First-principles data

1. MgZn2O3 (space group P3m1): r2SCAN mean lattice thermal conductivity at 300 K 39.03 W/(m K), lattice thermal conductivity across the c axis at 300 K 42.36 W/(m K), lattice thermal conductivity along the c axis at 300 K 32.37 W/(m K), mean lattice thermal conductivity at 300 K with a single isotope of each element 42.25 W/(m K)
2. CsK2InCl6 (space group R3), -1% biaxial strain parallel to (0001): PBEsol lowest optical phonon at the zone centre (negative if imaginary) 40.04 cm⁻¹, mean electronic relative permittivity 2.571, long-wavelength refractive index (mean over directions) 1.604, birefringence (extraordinary less ordinary index) -0.002
3. Ta2Ag (space group I4/mmm): PBEsol (remark: doubtful: the cell is unstable against strain in DFT) elastic constant C11 321.6 GPa, elastic constant C12 121.2 GPa, elastic constant C13 122.3 GPa, elastic constant C33 275.1 GPa, elastic constant C44 72.92 GPa
4. C40 TaGe2 (space group P6422): r2SCAN formation energy -0.19 eV/atom
5. Nb4Ir (space group I4/m): HISS lowest optical phonon at the zone centre (negative if imaginary) 115.7 cm⁻¹
6. ZrNi2Si2 (space group I4/mmm): r2SCAN resistivity at 300 K 12.5 μΩ cm
7. CaGaAlSe2S2 (space group P21): LDA formation energy -1.17 eV/atom
8. NaAg4Cl5 (space group I4/mmm), under uniaxial strain of -0.75% in the [001] direction: PET-MAD-S 1.6+D3(BJ) (machine-learned potential) (remark: without LO-TO splitting) highest zone-center phonon 215 cm-1